First-principles data

At the r²SCAN+rVV10 level, trigonal YbIBr (P3m1, trigonal) shows a density of 5.99 g/cm³, an energy above competing phases of 1 meV/atom and a cohesive energy of 3.68 eV/atom.